First-principles data

TiPtSe2Te2 (space group P-3m1), at 4 GPa by WC => magnetic moment per atom 0.04 μB/atom
GaVS2Se2 (space group No. 10), +3.6% [010]/[100] shear strain by PBE+D3(BJ) => magnetic moment per atom 0.06 μB/atom